DFT results

Crystal	Symmetry	Theory	Remark	Minimum optical phonon frequency ω_min at the Γ point (imaginary modes negative) [1/cm]
CoPt2Ni	Pmmm	EAM (force field)	-	72.94
Mo1 S2 Te2 W1	Cm, no. 8	PET-OMAD-S+D3(BJ) (machine-learned potential)	-	135.9
ordered NiGe0.5Si0.5	Pmc21, no. 26	SevenNet-0 (machine-learned potential)	-	89.66
C1 N2 Ti2 V1	Immm, no. 71	PET-OMat-S (machine-learned potential)	-	164.0
In4 S2 Se1 Te1	Cm, no. 8	PET-MAD-S 1.6+D3(BJ) (machine-learned potential)	-	36.54
ordered Ba0.5Sr0.5F2	R-3m, no. 166	DFT-PBEsol	-	80.75
ordered Ta0.5Nb0.5	P21/m, no. 11	PET-OMAD-S (machine-learned potential)	-	75.80
As1 B4 N2 P1	P3m1, no. 156	DFT-PBE	-	126.5
Bi2 S3 Sb2 Te3	Cm, no. 8	PET-OMat-S+D3(BJ) (machine-learned potential)	-	37.30
Ge1 Si1 W1	Pmmn, no. 59	PET-OMat-S (machine-learned potential)	-	110.9
ordered Cd0.2Zn0.8Te	R3m, no. 160	PET-OMAD-S (machine-learned potential)	-	26.70
Y2Ni2Ge	Immm	PET-OMat-S (machine-learned potential)	-	117.6
RhCu intermetallic	P-6m2, no. 187	SevenNet-0 (machine-learned potential)	-	111.0
In2Al3P4As	Imm2	DFT-PBEsol	-	59.13
HfZr2CN2	Immm	SevenNet-l3i5 (machine-learned potential)	-	118.4
Ti2WSi6 (titanium tungsten silicide)	C2/m, no. 12	PET-MAD-S 1.6 (machine-learned potential)	-	140.0
LaTiSi2 (lanthanum titanium silicide)	Pmn21, no. 31	PET-MAD-S 1.6 (machine-learned potential)	-	89.56
Ge5 Si1 Ta3	C2, no. 5	PET-OMAD-S (machine-learned potential)	-	100.3
Sc3InAlN5 (scandium indium aluminum nitride)	I4mm, no. 107	PET-OMat-S (machine-learned potential)	-	-136.2
Fe2CoNiB2 (iron cobalt nickel boride)	Fmm2, no. 42	MACE-MPA-0 (machine-learned potential)	-	104.7
CsNaF2	R-3m	DFT-PBEsol	-	88.22
GeSi2C2Sn	P3m1	DFT-PBE	-	72.92
MnSnGe (manganese tin germanide)	P4/nmm, no. 129	SevenNet-0 (machine-learned potential)	not the ground state	54.24
Ni3AuIn2 intermetallic	I4mm, no. 107	MACE-MPA-0 (machine-learned potential)	-	47.83
C1 Hf1 Mo1 N1	P3m1, no. 156	DFT (LDA)	-	149.6
Hf6C5 (hafnium carbide)	C2/m, no. 12	DFT-PBE	-	131.7
MnNiS2 (manganese nickel sulfide)	R-3m, no. 166	PET-OMat-S (machine-learned potential)	-	130.0
S1 Se3 Sn1 Zr1	Cm, no. 8	PET-MAD-S 1.6+D3(BJ) (machine-learned potential)	-	39.81
RuNbO4 (ruthenium niobium oxide)	Cmmm, no. 65	DFT-PBEsol	-	-182.4
F6 Ge1 Na1 Tl1	F-43m, no. 216	DFT-PBEsol	-	54.35
PtNiAl2	P21	PET-OMat-S (machine-learned potential)	-	103.4
NbRu2Al intermetallic	P4/mmm, no. 123	PET-MAD-S 1.6 (machine-learned potential)	-	145.4